{"formula": "Ru substituting for Ir at the Σ5 (310)[001] symmetric tilt grain boundary in CsCl-type IrAl", "case": "most stable site, one solute atom per 0.85 nm²", "xc": "r2SCAN", "solute-to-nearest-Al distance for the Ru solute [angstrom]": 2.48, "solute-to-nearest-Ir distance for the Ru solute [angstrom]": 2.95, "Bader partial charge of the Ru impurity atom [e]": -1.95, "Ru solute Voronoi volume [Å^3]": 13.2}